Simulation summary

| crystal | symmetry | case | method | result |
|---|---|---|---|---|
| Sr3Tl2Ge | Cmcm | - | r2SCAN+rVV10 | calculated band gap 0.0 eV |
| Zn8BN | P3m1 | - | r²SCAN | atomic volume 14 Å^3/atom |
| LiSr2Pd2 | Immm | - | GGA-PBEsol | bulk resistivity at room temperature 11 micro-ohm cm |
| LiAl7 | Fm-3m | - | r²SCAN | formation energy from the elements 0.0 eV atom⁻¹ |
| CdInCl3 | Pnma | - | r2SCAN+rVV10 | magnetic moment 0.0 μ_B/atom |
| Hf3Si2 | P4/mbm | - | linear response in r2SCAN | λep 0.40 |
| MoO3 | Cmcm | - | derived from perturbation theory for the dielectric response (r2SCAN) | largest principal refractive index 2.56; largest principal value of Z*(Mo) 10.46 e |
| MgHfRh2 | Fm-3m | wavelength: 633, thickness: 10 | GGA-PBEsol | smallest principal plasma frequency ħω_p 3.42 eV; ratio of the second-largest to the largest principal plasma energy 1; power reflection coefficient at 633 nm 51 %; Q_LSP (−ε′/ε″) at 633 nm 0.51; color coordinate L* 67; CIE a* 4 |